Calculated properties

Formula & System & Functional & Remark & Electron barrier (interface that the polarization points away from) [eV] & Electron barrier (interface that the polarization points toward) [eV] & Hole barrier (interface that the polarization points away from) [eV] & Hole barrier (interface that the polarization points toward) [eV] \\
\hline
MFM capacitor at V = 0 (film: Pca21 Hf$_{0.5}$Zr$_{0.5}$O$_2$ (001), both electrodes: ZrN (111) with N termination) & ordered alloy, 8 cation layers thick, ZrN (NaCl structure) strained to the film's in-plane lattice, single-domain state, abrupt interfaces, polarization zero at cubic fluorite & HSE06 band edges on the r²SCAN+rVV10 line-up & this method missed its lab check; the electrode is strained by up to 6.7%; an electrode reconstructed & 1.10 & 1.59 & 4.70 & 4.21 \\